{"formula": "ScC₆As", "sg": "P6₃mc, No. 186", "xc": "r2SCAN meta-GGA", "remark": "without LO-TO splitting", "highest optical phonon frequency at Γ [cm⁻¹]": 2055}